Calculated properties

* ordered Sr$_{0.5}$Ca$_{0.5}$PuTe$_{2}$ in P2/m: r2SCAN+rVV10 V/N 33.1 Å³/atom
* KPuTiO$_{6}$ in P$\bar{3}$1c: r2SCAN V/N 16.0 Å³/atom
* Ac2PH2Br in P-3m1: r2SCAN V/N 22.5 Å³/atom
* AgZn$_{2}$Ga$_{4}$ in P1: r2SCAN V/N 17.5 Å³/atom
* FrSrAt$_{3}$ in Cmcm: r2SCAN+rVV10 V/N 50.7 Å³/atom
* Y$_{2}$NiPd$_{3}$Al$_{4}$ in P$\bar{4}$m2: r2SCAN V/N 17.9 Å³/atom
* Y$_{2}$Mn$_{7}$B$_{3}$ in P6/mmm: r2SCAN V/N 13.3 Å³/atom
* ordered Mg$_{2}$In$_{2.5}$Ga$_{0.5}$ in P$\bar{1}$: r2SCAN V/N 22.6 Å³/atom
* SrCu2In3 in P6/mmm: r2SCAN V/N 22.0 Å³/atom
* CaLa$_{4}$Te$_{5}$ in I4/m: r2SCAN+rVV10 V/N 33.3 Å³/atom
* ordered Sr$_{2.5}$Ca$_{0.5}$AlO$_{4}$F in Fmm2: r2SCAN V/N 13.8 Å³/atom
* C$_{10}$H$_{20}$F$_{2}$N$_{2}$O$_{2}$Si$_{2}$ in P2$_{1}$/c: r2SCAN+rVV10 V/N 9.0 Å³/atom
* Ca$_{2}$Pt$_{9}$Ga$_{6}$ in P6/mmm: r2SCAN V/N 18.7 Å³/atom
* VGa$_{3}$ in I4/mmm: r2SCAN V/N 14.4 Å³/atom
* Ba$_{3}$Pb$_{2}$SbO$_{9}$ in P$\bar{1}$: r2SCAN V/N 15.6 Å³/atom
* (NH$_{4}$)$_{3}$Fe(PO$_{3}$F)$_{2}$F$_{2}$ in P2$_{1}$/m: r2SCAN+U+rVV10 V/N 8.7 Å³/atom